{"compound": "underdense amorphous InGaZnO4 of density 4.75 g/cm³", "system": "In atom (neighbours O at 2.04, 2.10, 2.14, 2.16 and 2.20 Å; nearest metal In at 3.15 Å; 4.57 Å from the defect) at an O vacancy holding two H (charge +1; as H2; the missing O was bonded to 2 In, 1 Ga and 1 Zn; nearest metals Zn at 2.2 Å, Ga at 2.3 Å, In at 2.6 Å, In at 2.6 Å and Ga at 3.2 Å)", "method": "r2SCAN", "remark": "not checked against measurements; a learned potential made the glass; this method's Ga and In couplings were 30 to 70% too small in two measured radicals; the isotropic part lacks core polarization; this form is never the stable one in HSE06", "isotropic ¹¹⁵In hyperfine coupling [MHz]": 39.5, "principal ¹¹⁵In hyperfine value (smallest in size) [MHz]": 38.0, "principal ¹¹⁵In hyperfine value (middle in size) [MHz]": 38.1, "principal ¹¹⁵In hyperfine value (largest in size) [MHz]": 42.3}